Calculated properties

With r2SCAN+rVV10, we obtain for LiSrBrCl2 (space group #11) an effective mass of electrons along the crystallographic b axis of 0.40 m_e, a conduction-band effective mass normal to the (001) plane of 0.42 m_e and a me*[100] of 0.43 m_e.